Compound, Symmetry, Case, Method, Remark, Result
Pt2PdNiSi4, Pm, -, DFT (PBEsol), -, heat of formation -0.67 eV per atom
Sb2Te3 (antimony telluride), -, nanosheet, DFT (PBEsol), doubtful, harmonic average of the effective mass of holes over crystal directions 0.670 m_0
ordered Mg0.25Hg0.75S, "Amm2, orthorhombic", -, PBE0@PBE, -, computed min. direct gap 1.715 eV
Heusler Co2FeSi, -, -, MACE-MPA-0 (machine-learned potential), -, cell volume per atom 11.1 Å^3/atom